formula & symmetry & case & theory & cell volume per atom [Å3/atom] \\
\hline
Hg2 O7 W2 & #2 & - & r2SCAN & 16.5 \\
As2 Li1 O7 Sc1 & #5 & - & r2SCAN & 12.5 \\
I2 Ru1 Y2 & #11 & spin-paired calculation & r²SCAN+rVV10 & 30.1 \\
AlGeSe & P-3m1 & - & HSE06+D3 & 23.3 \\
Rb3PO2S2 & Pnma & - & r²SCAN+rVV10 & 24.7 \\
Ca1 Hg1 O2 & #166 & - & r²SCAN+rVV10 & 16.9 \\
C1 Li1 Se1 Y1 & #14 & - & r²SCAN+rVV10 & 17.8 \\
Cd1 Rb1 Sb1 & #194 & - & r²SCAN+rVV10 & 36.3 \\